Computed values

compound & system & method & remark & result \\
\hline
gaseous Ru(CO)(N2) & name: carbonyl(dinitrogen)ruthenium & binary-encounter-Bethe (BEB) theory on Hartree-Fock orbitals with an ωB97M-V threshold & not checked against measurements; Hartree-Fock's electronic state may differ from DFT's & peak total electron-impact ionization cross section 11.6 Å²; electron energy at the peak of the ionization cross section 83 eV \\
gaseous Ir(thd)(CO)2 & name: dicarbonyl(2,2,6,6-tetramethyl-3,5-heptanedionato)iridium & binary-encounter-Bethe (BEB) theory on Hartree-Fock orbitals with an ωB97M-V threshold & not checked against measurements; Hartree-Fock's electronic state may differ from DFT's & peak total electron-impact ionization cross section 38.6 Å²; electron energy at the peak of the ionization cross section 82 eV \\
gaseous RuCpMe(CO)2 & name: dicarbonyl(cyclopentadienyl)(methyl)ruthenium & binary-encounter-Bethe (BEB) theory on Hartree-Fock orbitals with an ωB97M-V threshold & not checked against measurements; Hartree-Fock's electronic state may differ from DFT's & peak total electron-impact ionization cross section 23.2 Å²; electron energy at the peak of the ionization cross section 82 eV \\
gaseous BMe(OH2) & name: aqua(methyl)boron & binary-encounter-Bethe (BEB) theory on Hartree-Fock orbitals with an ωB97M-V threshold & not checked against measurements & peak total electron-impact ionization cross section 7.37 Å²; electron energy at the peak of the ionization cross section 76 eV \\
gaseous C2F5CN & name: pentafluoropropionitrile & binary-encounter-Bethe (BEB) theory on Hartree-Fock orbitals with an ωB97M-V threshold & its ionization threshold is unsure & peak total electron-impact ionization cross section 9.62 Å² \\
gaseous RuF(NH2) & name: amidofluororuthenium & binary-encounter-Bethe (BEB) theory on Hartree-Fock orbitals with an ωB97M-V threshold & not checked against measurements; its ionization threshold is unsure; Hartree-Fock's electronic state may differ from DFT's & peak total electron-impact ionization cross section 8.21 Å²; electron energy at the peak of the ionization cross section 90 eV \\
gaseous ReCl3 & name: rhenium trichloride & binary-encounter-Bethe (BEB) theory on Hartree-Fock orbitals with an ωB97M-V threshold & not checked against measurements; Hartree-Fock's electronic state may differ from DFT's & peak total electron-impact ionization cross section 13.4 Å²; electron energy at the peak of the ionization cross section 72 eV \\
gaseous Ge(OH)4 & name: tetrahydroxygermane & binary-encounter-Bethe (BEB) theory on Hartree-Fock orbitals with an ωB97M-V threshold & not checked against measurements & peak total electron-impact ionization cross section 9.46 Å²; electron energy at the peak of the ionization cross section 94 eV \\
gaseous GeCl4(NHMe2) & name: tetrachloro(dimethylamine)germanium & binary-encounter-Bethe (BEB) theory on Hartree-Fock orbitals with an ωB97M-V threshold & not checked against measurements & peak total electron-impact ionization cross section 22.7 Å²; electron energy at the peak of the ionization cross section 72 eV \\
gaseous Pd(allyl)(OH) & name: (allyl)(hydroxo)palladium & binary-encounter-Bethe (BEB) theory on Hartree-Fock orbitals with an ωB97M-V threshold & not checked against measurements; Hartree-Fock's electronic state may differ from DFT's & peak total electron-impact ionization cross section 14.1 Å²; electron energy at the peak of the ionization cross section 84 eV \\
gaseous Si(NMe2)(OMe) & name: (dimethylamido)(methoxo)silicon & binary-encounter-Bethe (BEB) theory on Hartree-Fock orbitals with an ωB97M-V threshold & not checked against measurements & peak total electron-impact ionization cross section 15.0 Å²; electron energy at the peak of the ionization cross section 75 eV \\
gaseous IrO2(OH)2 & name: dihydroxodioxoiridium & binary-encounter-Bethe (BEB) theory on Hartree-Fock orbitals with an ωB97M-V threshold & not checked against measurements; its ionization threshold is unsure; Hartree-Fock's electronic state may differ from DFT's & peak total electron-impact ionization cross section 9.91 Å²; electron energy at the peak of the ionization cross section 100 eV \\
gaseous 4-NCC6H4NH2 & name: 4-aminobenzonitrile & binary-encounter-Bethe (BEB) theory on Hartree-Fock orbitals with an ωB97M-V threshold & - & peak total electron-impact ionization cross section 16.7 Å² \\
gaseous MoOCl(OEt) & name: chloro(ethoxo)oxomolybdenum & binary-encounter-Bethe (BEB) theory on Hartree-Fock orbitals with an ωB97M-V threshold & not checked against measurements; Hartree-Fock's electronic state may differ from DFT's & peak total electron-impact ionization cross section 14.7 Å²; electron energy at the peak of the ionization cross section 83 eV \\
gaseous OsO2 & name: osmium dioxide & binary-encounter-Bethe (BEB) theory on Hartree-Fock orbitals with an ωB97M-V threshold & not checked against measurements; Hartree-Fock's electronic state may differ from DFT's & peak total electron-impact ionization cross section 6.95 Å²; electron energy at the peak of the ionization cross section 92 eV \\
gaseous TiCp(NH2) & name: amido(cyclopentadienyl)titanium & binary-encounter-Bethe (BEB) theory on Hartree-Fock orbitals with an ωB97M-V threshold & not checked against measurements; Hartree-Fock's electronic state may differ from DFT's & peak total electron-impact ionization cross section 17.5 Å²; electron energy at the peak of the ionization cross section 74 eV \\
gaseous SnHI & name: hydridoiodotin & binary-encounter-Bethe (BEB) theory on Hartree-Fock orbitals with an ωB97M-V threshold & not checked against measurements & peak total electron-impact ionization cross section 10.6 Å²; electron energy at the peak of the ionization cross section 50 eV \\
gaseous CaMe2 & name: dimethylcalcium & binary-encounter-Bethe (BEB) theory on Hartree-Fock orbitals with an ωB97M-V threshold & not checked against measurements & peak total electron-impact ionization cross section 11.3 Å²; electron energy at the peak of the ionization cross section 58 eV \\
gaseous Sn(OAc)2 & name: bis(acetato)tin & binary-encounter-Bethe (BEB) theory on Hartree-Fock orbitals with an ωB97M-V threshold & not checked against measurements & peak total electron-impact ionization cross section 16.7 Å²; electron energy at the peak of the ionization cross section 86 eV \\
gaseous SnMe3(NH2) & name: amidotrimethyltin & binary-encounter-Bethe (BEB) theory on Hartree-Fock orbitals with an ωB97M-V threshold & not checked against measurements & peak total electron-impact ionization cross section 15.4 Å²; electron energy at the peak of the ionization cross section 70 eV \\
gaseous Sb4 & name: tetraantimony & binary-encounter-Bethe (BEB) theory on Hartree-Fock orbitals with an ωB97M-V threshold & not checked against measurements & peak total electron-impact ionization cross section 21.5 Å²; electron energy at the peak of the ionization cross section 44 eV \\
gaseous GeH2(OMe) & name: dihydrido(methoxo)germanium & binary-encounter-Bethe (BEB) theory on Hartree-Fock orbitals with an ωB97M-V threshold & not checked against measurements & peak total electron-impact ionization cross section 8.33 Å²; electron energy at the peak of the ionization cross section 73 eV \\
gaseous SiH2(NH2) & name: amidodihydridosilicon & binary-encounter-Bethe (BEB) theory on Hartree-Fock orbitals with an ωB97M-V threshold & not checked against measurements & peak total electron-impact ionization cross section 6.82 Å²; electron energy at the peak of the ionization cross section 65 eV \\
gaseous ClO & name: chlorine monoxide & binary-encounter-Bethe (BEB) theory on Hartree-Fock orbitals with an ωB97M-V threshold & - & peak total electron-impact ionization cross section 4.21 Å² \\